germanium, defect pair of a substitutional Al impurity and a substitutional Al impurity; HSE06 hybrid DFT; E_bind for E_F at the VBM (> 0 is attractive): -0.49 eV; E_bind for neutral pair from neutral constituents (> 0 is attractive): -0.49 eV
lithium guanidinate (P2_1/c), absolute temperature 300 K; r2SCAN+rVV10; a-axis κ_ph within one 100 nm crystallite: 2.6 W m⁻¹ K⁻¹; lattice thermal conductivity along the b axis within a single 100 nm grain: 3.4 W m⁻¹ K⁻¹; grain-interior phonon thermal conductivity parallel to c at 100 nm grain size: 3.8 W m⁻¹ K⁻¹
TiCaTeO6 (P312), Ti-on-Te antisite, at the defect's most favorable μ limit; r2SCAN with HSE06 band edges (remark: further charges may be stable); defect formation energy at the valence band maximum (q = 0): 3.38 eV; defect formation energy at the valence band maximum (q = -1): 4.70 eV; defect formation energy at the valence band maximum (q = -2): 6.63 eV
CrK2F8 (C2/m); r2SCAN meta-GGA; electron band mass: 19.00 mₑ
monolayer PdS2 stacked on monolayer BiTeI; r2SCAN+rVV10 with HSE06 band edges (remark: this method failed a lab check: barrier for holes); valence band offset E_v(BiTeI) − E_v(PdS2): -0.134 eV
tetragonal SrTiO3 (I4/mcm), Nb on Ti's site, in the growth that favours it most; r2SCAN with HSE06 band edges (remark: further charges may be stable; By its imaginary polar vibration the perfect crystal would distort at 0 K, and these numbers are for the undistorted form); defect formation enthalpy with the Fermi energy at midgap: -1.56 eV
MnTl2Te2 (Ibam); r2SCAN with spin–orbit coupling; orbital moment of Mn with magnetisation in the [1 0.03 0] direction: 0.039 μB; orbital moment of Mn with magnetisation in the [−0.10 1 0] direction: 0.034 μB
P3121 AlAsO4(0001) on R-3m Sr3V2O8(0001); r2SCAN+rVV10; interfacial dipole: 2.82 eV
In2AgMgSc4 (R-3m); r2SCAN meta-GGA; universal anisotropy: 2.0
IrNaKF6 (P312); r2SCAN meta-GGA; main component V_zz of the EFG tensor at Ir: 45.5 ×10²¹ V/m²; asymmetry parameter η of the Ir EFG tensor: 0.00; modulus of the iridium nuclear quadrupole coupling e²Qq/h: 898 MHz; highest-frequency Ir NQR line: 449 MHz
Li2VO6P (Pna2_1), absolute temperature 300 K; r2SCAN meta-GGA; four-phonon scattering as a percentage of all scattering of heat-carrying phonons: 7
Cs3PbMn2Br9 (P-3m1); r2SCAN with spin–orbit coupling; Mn orbital magnetic moment (spin quantization axis along c): 0.014 μB; Mn orbital moment for magnetization along the a axis: 0.014 μB
Pt2Sr3Ge4 (C2/m); r2SCAN meta-GGA; main component V_zz of the EFG tensor at Pt: 20.3 ×10²¹ V/m²; asymmetry parameter η of the Pt EFG tensor: 0.97
CuPt2Ni (P4/mmm); r2SCAN with spin–orbit coupling; Ni orbital magnetic moment (spin quantization axis along c): 0.051 μB; Pt orbital magnetic moment (spin quantization axis along c): 0.050 μB; orbital moment μ_L of Ni with magnetisation parallel to [110]: 0.005 μB; orbital moment μ_L of Pt with magnetisation parallel to [110]: 0.073 μB
Zn3PtIr2Zr3 (P-62m); r2SCAN meta-GGA; modulus of the iridium nuclear quadrupole coupling e²Qq/h: 629 MHz; highest-frequency Ir NQR line: 315 MHz; main component V_zz of the EFG tensor at Pt: 15.1 ×10²¹ V/m²; asymmetry parameter η of the Pt EFG tensor: 0.00
ordered Mg0.25Cd0.75O (P-43m), Mg-on-Cd antisite, at the defect's most favorable μ limit; r2SCAN with HSE06 band edges; defect formation enthalpy with the Fermi energy at midgap: 0.20 eV